DFT results

harmonic transition-state theory on optB88-vdW//rev-vdW-DF2 run on reaction Mo((CH3)3CN)2(N(CH3)2)2* → Mo(CH3C(CH2)(CH3)N)((CH3)3CN)(N(CH3)2)2* + H* on Mo(110) precovered with 24.0 B per nm², in-plane cell area 1.75 nm² (remark: the same calculation in rev-vdW-DF2 missed its lab check on clean surfaces' barriers; the search may have missed a lower arrangement of the layer; may be too fast, as any rise to the separated fragments isn't counted) finished: log10 of the forward rate constant in s⁻¹ (200 °C) = -3.6, log10 of the forward rate constant in s⁻¹ (300 °C) = -0.9, log10 of the forward rate constant in s⁻¹ (400 °C) = 1.1, log10 of the reaction probability per collision from the gas (300 °C) = 0.0
harmonic transition-state theory on optB88-vdW//rev-vdW-DF2 run on CH2CH(C)O* → CHCH(C)O* + H* on Rh(211) (remark: the same calculation in rev-vdW-DF2 missed its lab check on barriers) finished: log10 of the forward rate constant in s⁻¹ (200 °C) = 3.8, log10 of the forward rate constant in s⁻¹ (300 °C) = 5.5, log10 of the forward rate constant in s⁻¹ (400 °C) = 6.6, log10 of the backward rate constant in s⁻¹ (300 °C, per site at unit coverages) = 6.5
harmonic transition-state theory on r²SCAN+rVV10//rev-vdW-DF2 run on reaction Ir(EtCp)* + O* → Ir(cyclo[C(CHCH3)CHCHCHCH])* + OH* on Ir(211) (remark: the same calculation in rev-vdW-DF2 missed its lab check on barriers) finished: log10 of the forward rate constant in s⁻¹ (200 °C, per site at unit coverages) = 0.5, log10 of the forward rate constant in s⁻¹ (300 °C, per site at unit coverages) = 2.8, log10 of the forward rate constant in s⁻¹ (400 °C, per site at unit coverages) = 4.5, log10 of the backward rate constant in s⁻¹ (300 °C, per site at unit coverages) = -3.2
harmonic transition-state theory on RPBE//rev-vdW-DF2 run on C2H5(ads) → CH3(ads) + CH2(ads) on Ru(10-15) finished: log10 of the forward rate constant in s⁻¹ (200 °C) = 3.3, log10 of the forward rate constant in s⁻¹ (300 °C) = 5.1, log10 of the forward rate constant in s⁻¹ (400 °C) = 6.5, log10 of the backward rate constant in s⁻¹ (300 °C, per site at unit coverages) = 2.2
harmonic transition-state theory on r²SCAN+rVV10//rev-vdW-DF2 run on cyclo[CH2CH2CH2CH2CHCH](ads) → cyclo[CH2CH2CH2CHCHCH](ads) + H(ads) on the Si-terminated (111) surface of C54-TiSi2 (remark: the same calculation in rev-vdW-DF2 missed its lab check on barriers) finished: log10 of the forward rate constant in s⁻¹ (200 °C) = 3.0, log10 of the forward rate constant in s⁻¹ (300 °C) = 5.0, log10 of the forward rate constant in s⁻¹ (400 °C) = 6.3, log10 of the backward rate constant in s⁻¹ (300 °C, per site at unit coverages) = 7.1, log10 of the reaction probability per collision from the gas (300 °C) = -5.4
harmonic transition-state theory on RPBE//rev-vdW-DF2 run on NH3* + Cl* → NH2* + HCl* on Si-terminated tetragonal MoSi2(112) (remark: a lower minimum lies just before the saddle) finished: log10 of the forward rate constant in s⁻¹ (200 °C, per site at unit coverages) = 3.1, log10 of the forward rate constant in s⁻¹ (300 °C, per site at unit coverages) = 5.1, log10 of the forward rate constant in s⁻¹ (400 °C, per site at unit coverages) = 6.5